Simulation summary

Within HSE06 on r2SCAN geometries, an O atom (bonded to 3 Ga at 1.82 to 1.91 Å) in Ga2O3 in the amorphous state (defect-free, quenched sample 3) (remark: such values missed their lab check; a learned potential made the glass) is found to have a ¹⁷O NMR quadrupolar coupling parameter C_Q of 3.94 MHz.
An O atom (bonded to 3 Ga; 3.04 Å from the defect) at an O vacancy (charge +2; the missing O was bonded to 1 In and 2 Ga; nearest metals Ga at 1.7 Å, Ga at 1.9 Å, In at 2.2 Å, In at 3.2 Å and Ga at 3.5 Å) in amorphous In-Ga oxide (In:Ga = 1:2) was studied in HSE06 on r2SCAN geometries (remark: such values missed their lab check; a learned potential made the glass), where its ¹⁷O NMR quadrupolar coupling parameter C_Q equals 5.84 MHz.
Within LAK on r2SCAN geometries, an O atom (bonded to 2 In and 2 Ga; 3.59 Å from the defect) at an O vacancy holding one H (charge +1; as H on metal; the missing O was bonded to 3 In and 1 Ga; nearest metals Ga at 1.8 Å, In at 2.3 Å, In at 2.4 Å, In at 2.8 Å and In at 3.7 Å) in amorphous In-Ga oxide (In:Ga = 3:1) (remark: such values missed their lab check; a learned potential made the glass) is found to have a ¹⁷O NMR quadrupolar coupling parameter C_Q of 1.93 MHz.
An O atom (bonded to 4 In at 2.15 to 2.41 Å) in amorphous 1:1:2 indium-gallium-zinc oxide (defect-free, quenched sample 3) was studied in r2SCAN with semicore states (remark: such values missed their lab check; a learned potential made the glass), where its ¹⁷O NMR quadrupolar coupling parameter C_Q equals -1.89 MHz.